Calculated properties

BaCuGe3 (I4mm) | r2SCAN+SOC | density of states within about 0.2 eV of the Fermi energy 0.199 states/eV per atom
Ga6Au3Sr2 (P31m), neutral Sr monovacancy, 33 atoms per supercell | r2SCAN+SOC | density of states within about 0.4 eV of the Fermi energy 0.391 states/eV per atom
Ga4ZnMg5 (P4/mmm) | HSE06 (remark: doubtful: it includes the strain energy of another functional's geometry) | ΔHf -0.09 eV/atom
(100) InCu2Rh surface (I-4m2), 7.8-Å-thick slab | GAM (remark: doubtful) | density of states within about 0.2 eV of the Fermi energy 0.532 states/eV per atom